r2SCAN meta-GGA run on LiBaGdS3 (space group Cmcm, no. 63) finished: average Bader charge of Li = 0.87 e, average Bader charge of Ba = 1.51 e, average Bader charge of Gd = 1.92 e, average Bader charge of S = -1.43 e
r²SCAN+rVV10 run on K2CdBiH (space group P2_1/m, no. 11) finished: average Bader charge of K = 0.76 e, average Bader charge of Cd = 0.23 e, average Bader charge of Bi = -1.16 e, average Bader charge of H = -0.58 e
r2SCAN meta-GGA run on Ba2B4Se13 (space group P2_1/c, no. 14) finished: average Bader charge of Ba = 1.51 e, average Bader charge of B = 0.84 e, average Bader charge of Se = -0.49 e
r2SCAN meta-GGA run on CrPd5Se (space group P4/mmm, no. 123) finished: average Bader charge of Cr = 1.00 e, average Bader charge of Pd = -0.18 e, average Bader charge of Se = -0.12 e
r2SCAN meta-GGA run on Mg2Ni7 (space group C2/m, no. 12) finished: average Bader charge of Mg = 1.61 e, average Bader charge of Ni = -0.46 e
r²SCAN+U run on YVF7 (space group P21/c) finished: average Bader charge of Y = 2.45 e, average Bader charge of V = 2.48 e, average Bader charge of F = -0.70 e
r²SCAN+U run on Li4CrSbO6 (space group C2, no. 5) finished: average Bader charge of Li = 0.90 e, average Bader charge of Cr = 1.83 e, average Bader charge of Sb = 3.00 e, average Bader charge of O = -1.41 e
r²SCAN+U+rVV10 run on WTeBr9 (space group P2_1/m, no. 11) finished: average Bader charge of W = 1.98 e, average Bader charge of Te = 1.42 e, average Bader charge of Br = -0.38 e
r2SCAN meta-GGA run on La2MgPt6B (space group R-3m, no. 166) finished: average Bader charge of La = 1.67 e, average Bader charge of Mg = 1.56 e, average Bader charge of Pt = -0.88 e, average Bader charge of B = 0.36 e
r²SCAN+rVV10 run on Ba6PSe4 (space group Cmcm) finished: average Bader charge of Ba = 1.30 e, average Bader charge of P = -1.96 e, average Bader charge of Se = -1.46 e
r²SCAN+U+rVV10 run on Cs2RbMn2Cl7 (space group I4/mmm, no. 139) finished: average Bader charge of Cs = 0.86 e, average Bader charge of Rb = 0.88 e, average Bader charge of Mn = 1.46 e, average Bader charge of Cl = -0.79 e
r²SCAN+rVV10 run on Tl5At3Br2 (space group C2/m, no. 12) finished: average Bader charge of Tl = 0.58 e, average Bader charge of At = -0.52 e, average Bader charge of Br = -0.67 e